ScHf3Al8 (Cm), Ga substituting for Al (site 2 of 4), 1 in 24 / TASK / N(E) within ~0.4 eV of EF 0.295 states/eV per atom
tetragonal UPdSb₂ (P4/nmm), neutral missing Pd atom, cell size N_atoms = 32 / PBEsol / N(E) within ~0.4 eV of EF 1.803 states/eV per atom / electron spin polarization in an energy window around EF 0.71 % / cell spin magnetic moment 0.139 Bohr magnetons / highest spin moment of any atom 1.785 Bohr magnetons